| formula | space group | system | method | remark | γ_surf [J m⁻²] |
|---|---|---|---|---|---|
| wurtzite lithium bromide | #186 | (10-10) facet, 7.2 Å slab | DFT (PBE) | doubtful: it includes the strain energy of another functional's geometry | 0.16 |